Simulation summary

According to r2SCAN+rVV10, La$_{5}$AsTe$_{4}$ in I4/mmm has a centre of gravity of the occupied As 4p states with respect to the Fermi energy of -2.58 eV, a Te 5s orbital occupancy per atom of 1.6, a centre of gravity of the occupied Te 5s states with respect to the Fermi energy of -12.20 eV, a Te 5p orbital occupancy per atom of 4.4 and a centre of gravity of the occupied Te 5p states with respect to the Fermi energy of -3.95 eV.